Calculated properties

- LiVMoCl<sub>6</sub> (P312): r²SCAN+U+rVV10 magnetization M 0.7 Bohr magnetons per atom
- zinc-blende indium mononitride: r²SCAN+rVV10 magnetization M 0.0 Bohr magnetons per atom
- Th3Pt3Bi4 (I4mm): r²SCAN magnetization M 0.0 Bohr magnetons per atom
- MoIrSi (Pnma), NSP calculation: r²SCAN shear modulus 102 GPa, tensile modulus 272 GPa
- iron monoxide (P4<sub>2</sub>/mmc): a study of an altermagnet's splitting in HSE06 (with r²SCAN+U's k-mesh correction) (remark: from a coarse k-mesh) HSE06-calculated average altermagnetic (AM) splitting of opposite-spin bands 0.904 eV
- Pu<sub>2</sub>PTe (R-3m): PBE magnetization M 2.7 Bohr magnetons per atom
- SnReF<sub>6</sub> (Fm-3m): r²SCAN magnetization M 0.0 Bohr magnetons per atom
- KTlF4 (P21/m): HSE06 calculated E<sub>g</sub>^dir 4.04 eV
- EuYbBe<sub>2</sub>Si<sub>2</sub> (P-3m1): r²SCAN compression modulus 70 GPa
- LuCuTe2 (P63mc): r²SCAN D<sub>calc</sub> 7.48 g/cm³, cohesive energy per atom 4.15 eV atom⁻¹
- BaPbF6 (R-3m): DD-r²SCANH with spin-orbit coupling calculated energy band gap 8.1 eV
- Mn<sub>3</sub>IrH (P6<sub>3</sub>/mmc): r²SCAN max. atomic moment 3.23 μB, saturation magnetization 0.00 T, absolute spin polarisation at the Fermi level 0.0 %, energy of the lowest non-ferromagnetic order relative to the ferromagnetic state -320 meV per magnetic atom
- LaPdGa<sub>6</sub> (P4/mmm): r²SCAN volume 19 Å3/atom
- LaInBr<sub>4</sub> (I4<sub>1</sub>/amd): optB86b-vdW D<sub>calc</sub> 4.76 g/cm³, ΔE vs. competing phases 75 meV atom⁻¹
- Na2IrO3 (C2/m): r²SCAN D<sub>calc</sub> 7.03 g/cm³, ΔE vs. competing phases 8 meV atom⁻¹, cohesive energy per atom 4.34 eV atom⁻¹, DOS at E<sub>F</sub> 0.11 per eV per atom
- Li<sub>5</sub>AuAs<sub>2</sub> (P6<sub>3</sub>/mmc): HSE06 calculated energy band gap 0.4 eV
- lithium metaantimonate (R-3): an optimally tuned hybrid (PBE-based, with a spin-orbit correction) calculated optimally tuned hybrid-functional separation between the lowest direct gap and the fundamental gap 0.16 eV
- potassium iron disulfide (C2): r²SCAN formation energy -0.9 eV atom⁻¹
- Np<sub>3</sub>Ru<sub>2</sub>Hg (P4/mmm): PBE magnetization M 1.1 Bohr magnetons per atom
- Na<sub>5</sub>LiBi<sub>2</sub> (R3m): r²SCAN+rVV10 D<sub>calc</sub> 4.38 g/cm³, ΔE vs. competing phases 23 meV atom⁻¹, cohesive energy per atom 2.05 eV atom⁻¹
- RbScHfO<sub>4</sub> (P2<sub>1</sub>/m): r²SCAN with spin-orbit coupling VBM spin splitting (r2SCAN) 0.000 meV, r2SCAN-calculated Rashba SOC parameter α of the VB edge 0.00 eV Å, CB-edge spin splitting Δ<sub>c</sub> from r2SCAN 0.000 meV, Rashba coupling strength α<sub>R</sub> at the bottom of the conduction band in r2SCAN 0.00 eV Å, valence-band-edge valley splitting calculated with r²SCAN 0.000 meV
- P<sub>2</sub>NHBr<sub>6</sub> (P1): r²SCAN+D3 magnetization M 0.0 Bohr magnetons per atom
- technetium(IV) oxide (P4<sub>2</sub>/mnm): r²SCAN formation energy -1.7 eV atom⁻¹ [lab value: TcO2 (monoclinic, P21/c): formation enthalpy -433 kJ/mol, or -1.5 eV/atom]
- CuFe<sub>2</sub>S<sub>3</sub> (Cc), transition: Néel: r²SCAN disordered spins mean-field Néel temperature T_N from disordered spin configurations 1301 K